Re$_{2}$Ga in #139; DFT-PBE; volume 14.6 Å³/atom
CsSc(SeO$_{4}$)$_{2}$ in #147; DFT-HSE06; calculated least direct gap 6.50 eV; density 3.48 g/cm³; energy above competing phases -40 meV/atom
O3-sodium chromite in #166; DFT-r2SCAN; spin polarisation of a current along its best direction 0.0 %; largest altermagnetic splitting 0.00 eV; mean altermagnetic splitting 0.000 eV
As3Cs2KZn3 in No. 194; DFT-HSE06; calculated band gap 1.17 eV
C$_{5}$H$_{10}$PN in #6; r2SCAN+D4; density 0.80 g/cm³
Th(SO$_{4}$)(TeO$_{3}$) in #14, gap: HSE06, wavelength: 589, thickness: 500; r2SCAN with independent particles and HSE06's gap; absorption coefficient at 589 nm 0.00 per μm
YPdH$_{3}$ in #187; DFT-r2SCAN; formation energy -0.51 eV/atom
Cs2Pt3S4 in Fmmm; G0W0@r2SCAN (with r2SCAN's spin-orbit coupling added); calculated least direct gap by G0W0 with spin-orbit coupling 2.89 eV; calculated excess of the least direct gap over the band gap by G0W0 with spin-orbit coupling 0.12 eV
Ru2Al3 in P-3m1; DFT-r2SCAN; volume 15.3 Å³/atom
YP3O9 in P-6c2; DFT-r2SCAN; net magnetic moment 0.00 μB/atom
Cs$_{2}$PbSe$_{2}$ in #15; DFT-PBE; density 4.65 g/cm³; energy above competing phases -34 meV/atom; cohesive energy 2.83 eV/atom
PaUO$_{4}$Cl$_{2}$ in #2; r2SCAN+rVV10; density 6.49 g/cm³; energy above competing phases -2 meV/atom; cohesive energy 6.62 eV/atom
Rb2WF6 in P-3m1; r2SCAN+U; formation energy -2.97 eV/atom
Sc$_{2}$BrCl$_{2}$ in #12; HSEsol; volume 23.9 Å³/atom
BErLa2O6 in No. 12; DFT-PBE; density 6.06 g/cm³; energy above competing phases 63 meV/atom
Cs2BaEuI6 in R3; DFT-PBE; formation energy -1.67 eV/atom